r2SCAN meta-GGA predicts that an O vacancy with added 2 H near the interface of amorphous SiO2 on β-Ga2O3(-201) (1.0 Å into the β-Ga2O3 from interface 1) (remark: one site in one model; the passivant doesn't stay bonded at the defect; includes a wider rearrangement of the stack; not checked against measurements) has a binding energy (positive if bound) relative to 2 separate atoms of interstitial H 5.9 Å into the amorphous SiO2 (Fermi level at the VBM of β-Ga2O3) of -0.16 eV.